DFT results

According to PBEsol ΔSCF on r²SCAN geometries, the N_{i}–Si_{Hf} pair in monoclinic HfO2 (charge +3, atom: O with 1 N at 1.39 Å and 2 Hf at 2.18 to 2.37 Å, 1.4 Å from the defect) (remark: such values missed their lab check) has a ΔEB(O 1s) relative to the same site in the perfect lattice of 2.83 eV and an O 1s binding energy minus its site-averaged value in the defect-free lattice of 2.59 eV.

At the HSE06 ΔSCF on r²SCAN geometries level, the O atom (of those within 4 Å) whose 1s level changes most at interstitial H (charge -1) in amorphous Ga-Zn oxide (Ga:Zn = 5:1) (remark: not checked against measurements; a learned potential made the glass; without the cell's charged background, about 0.2 eV higher per unit of positive charge; some sites include a lasting rearrangement of the glass; most sites probably have a lower form) shows an O 1s ⟨ΔEb⟩ over 8 sites (zero at the mean O binding energy of the film without defects) of -0.62 eV, a ΔBE(O 1s) relative to the O mean in the defect-free film (min of 8 sites) of -1.02 eV, a highest of 8 site-resolved oxygen 1s binding-energy shifts, with the oxygen mean in the defect-free film taken as zero of -0.20 eV, an average O 1s BE shift for the 3 sites with 2 Ga and 1 Zn nearest neighbors (vs. the O mean in the defect-free film) of -0.86 eV and a site-averaged O 1s CLS in 3-fold gallium coordination (5 sites, site BE minus mean O BE in the defect-free film) of -0.48 eV.

According to LAK ΔSCF on r²SCAN geometries, an O atom (of a hydroxyl; neighbours In at 2.24 Å (which has 6 O), In at 2.27 Å (6 O), In at 2.33 Å (6 O); H at 1.007 Å; 1.01 Å from the defect) at interstitial H (charge +1; as a hydroxyl; nearest metals Zn at 2.2 Å, In at 2.5 Å, In at 2.5 Å, Zn at 2.7 Å and In at 2.8 Å) in amorphous In-Zn oxide (In:Zn = 5:1) (remark: a learned potential made the glass; without the cell's charged background, about 0.2 eV higher per unit of positive charge) has an O 1s core-level binding energy shift relative to the O average in the defect-free film of 1.35 eV.

At the LAK ΔSCF on r²SCAN geometries level, an O atom (bonded to 4 Zr at 2.16 to 2.46 Å; 2.8 Å from the defect's centre; 4.4 Å into the monoclinic ZrO2(010) from the electrode's outer plane) at Cl on O's site (2.1 Å into the monoclinic ZrO2(010) from the electrode's outer plane) in a stack of MIM structure with a monoclinic ZrO2(010) dielectric, TiN(001) electrodes and 5.5 × 10¹⁴ cm⁻² of excess O (remark: atoms' shifts narrowly missed their lab check; one small model of the interface) shows a defect-induced shift in the O 1s binding energy of the same atom of -0.29 eV.

According to r²SCAN ΔSCF on HSE06 geometries, an O atom (bonded to 3 Hf at 2.08 to 2.22 Å; 3.9 Å from the defect's centre; 1.7 Å into the amorphous HfO2 from the interface) at an O vacancy with 2 N in place of 2 O beside it (charge 0; 1.1 Å into the amorphous InGaZn4O7 from the interface) in a stack of amorphous HfO2 on amorphous InGaZn4O7 (remark: atoms' shifts narrowly missed their lab check; one small model of the interface; includes a wider rearrangement of the stack) has a defect-induced shift in the O 1s binding energy of the same atom of -0.01 eV.

According to HSE06 ΔSCF on r²SCAN geometries, an O atom (neighbours Ga at 1.81 Å (which has 4 O), In at 2.13 Å (5 O), In at 2.15 Å (7 O); 2.25 Å from the defect) at an O vacancy (charge +2; the missing O was bonded to 2 In and 2 Ga; nearest metals Ga at 2.2 Å, In at 2.6 Å, In at 2.7 Å, Ga at 2.7 Å and Ga at 3.4 Å) in In-Ga-O in the amorphous phase (In:Ga at. ratio 2:1) (remark: not checked against measurements; a learned potential made the glass; without the cell's charged background, about 0.2 eV higher per unit of positive charge) has an O 1s core-level binding energy shift relative to the O average in the defect-free film of 0.11 eV.

According to r²SCAN ΔSCF on r²SCAN+rVV10 geometries, an O atom (in C8H21HfN2O2; bonded to H and C; accepting 2 H bonds from O, donating an H bond to O) of the adsorbed product of the step O-Hf(NEtMe)3* + glycol → O-Hf(NEtMe)2(OCH2CH2OH)* + HNEtMe (earlier: Hf(NEtMe)4 binds at O-H and loses NEtMe as HNEtMe) on silanol-terminated SiO2 (α-cristobalite, (101) face) with 4.9 single ≡Si–OH sites per nm² (adsorbate coverage of 0.61 per nm²) (remark: not checked against measurements; the product may have lower forms) has a core-level O 1s binding-energy shift (relative to O bonded to H and C in gaseous glycol, the mean over its unlike such atoms) of 0.20 eV, an initial-state part of the O 1s shift (relative to O bonded to H and C in gaseous glycol, the mean over its unlike such atoms) of 1.59 eV and a final-state (screening) part of the O 1s shift (relative to O bonded to H and C in gaseous glycol, the mean over its unlike such atoms) of -1.39 eV.

At the HSE06 ΔSCF on r²SCAN geometries level, an O atom (neighbours Ga at 1.87 Å (which has 5 O), In at 2.18 Å (5 O), In at 2.25 Å (6 O), In at 2.30 Å (5 O)) in amorphous In-Ga-Zn-O (In:Ga:Zn = 3:1:1) (defect-free, melt-quenched sample 3) (remark: not checked against measurements; a learned potential made the glass) shows an O 1s core-level binding energy shift relative to the O average in the defect-free film of 0.38 eV.